Computed values

Task: estimate the transition-state theory on RPBE with PBEsol's prefactor result for a single Rh adatom at a B step (with a triangular microfacet), with Al in every second site of its edge, of Rh(111) (remark: the same calculation in r2SCAN+rVV10 missed its lab check on barriers; the adatom is metastable, as it's lower once it enters or rearranges the surface; the added element's arrangement is assumed).
Answer: edge-diffusion jump rate per path along the base of the step at 25 °C 68 s⁻¹, edge-diffusion jump rate per path along the base of the step at 100 °C 8100 s⁻¹, edge-diffusion jump rate per path along the base of the step at 250 °C 1.9e+06 s⁻¹ and edge-diffusion jump rate per path along the base of the step at 400 °C 3.9e+07 s⁻¹

Task: estimate the transition-state theory on PBEsol with r2SCAN+rVV10's prefactor result for a single Ta adatom at a close-packed step of Mo(110) (remark: the same calculation in r2SCAN+rVV10 missed its lab check on barriers).
Answer: edge-diffusion jump rate per path along the base of the step at 25 °C 47 s⁻¹, edge-diffusion jump rate per path along the base of the step at 100 °C 6500 s⁻¹, edge-diffusion jump rate per path along the base of the step at 250 °C 1.8e+06 s⁻¹ and edge-diffusion jump rate per path along the base of the step at 400 °C 3.9e+07 s⁻¹

Q: What does transition-state theory on PBEsol give for a single Ru adatom at the triangular-microfacet B-type step edge of Ru(0001), Al-substituted at every third edge site (remark: the same calculation in r2SCAN+rVV10 missed its lab check on barriers; functionals disagree on its spin; the added element's arrangement is assumed)?
A: The edge-diffusion jump rate per path along the base of the step at 25 °C is 0.092 s⁻¹, the edge-diffusion jump rate per path along the base of the step at 100 °C is 41 s⁻¹, the edge-diffusion jump rate per path along the base of the step at 250 °C is 44000 s⁻¹ and the edge-diffusion jump rate per path along the base of the step at 400 °C is 2.1e+06 s⁻¹.

Q: What does transition-state theory on r2SCAN+rVV10 give for a single Cu adatom at an A-type step on Cu(111) with Ag in every other edge site (remark: this method missed its lab check on barriers; the added element's arrangement is assumed)?
A: The edge-diffusion jump rate per path along the base of the step at 25 °C is 2.9e+07 s⁻¹, the edge-diffusion jump rate per path along the base of the step at 100 °C is 2.9e+08 s⁻¹, the edge-diffusion jump rate per path along the base of the step at 250 °C is 4.2e+09 s⁻¹ and the edge-diffusion jump rate per path along the base of the step at 400 °C is 1.8e+10 s⁻¹.

Q: What does transition-state theory on r2SCAN+rVV10 give for Ir/Ir(100), single adatom at a close-packed step (remark: this method missed its lab check on barriers)?
A: The edge-diffusion jump rate per path along the base of the step at 25 °C is 8.7e-07 s⁻¹, the edge-diffusion jump rate per path along the base of the step at 100 °C is 0.0049 s⁻¹, the edge-diffusion jump rate per path along the base of the step at 250 °C is 92 s⁻¹ and the edge-diffusion jump rate per path along the base of the step at 400 °C is 21000 s⁻¹.